DFT results

Ba₂YRu₀.₇₅Ir₀.₂₅O₆ (Fm3̄m), configurationally random alloy by r2SCAN meta-GGA → mean nearest neighbour distances (Ru–O) 1.96 Å, mean nearest neighbour distances (Ir–O) 1.96 Å
BaAl4O7 (Pnma), N on O's site, site 8d at 0.19 0.53 0.15 by r2SCAN with HSE06 band edges → transition level above valence band (+3/+2) 0.67 eV, transition level below conduction band (+3/+2) 5.37 eV, transition level above valence band (0/-1) 2.45 eV, transition level below conduction band (0/-1) 3.58 eV
Ba3BPS7 (Pnma), neutral P vacancy, P-rich by r2SCAN+rVV10 → unrelaxed formation energy 7.57 eV, change of net moment 1 μB
bixbyite In₂O₃, B at the In position (B_In), position 24d, fractional coordinates 0.28, 0, 0.25, growth limit with the lowest E_form for this defect by r2SCAN with HSE06 band edges → formation energy with Fermi level in mid gap 2.69 eV
skutterudite Rh₂Ge₃Se₃, (011̄2) slab, top layer Ge, then Ge₂Se₂, from the bulk band edges by r2SCAN meta-GGA → ionization energy 4.57 eV
monoclinic ordered Mg₀.₈Zn₀.₂O (C2/m), Zn vacancy (V_Zn) by r2SCAN with HSE06 band edges (remark: further charges may be stable) → emission width at 300 K (electron capture at charge -1) 0.73 eV
monoclinic Li₂O₂ (C2/m), (110) slab, top layer Li, then O, from the bulk band edges by r2SCAN meta-GGA → ionization energy 4.48 eV
cubic BiRbCs₂F₆ (Fm3̄m), (100) slab, top layer a half layer of Cs, then F by r2SCAN meta-GGA → tensile surface stress averaged over directions 0.0 N/m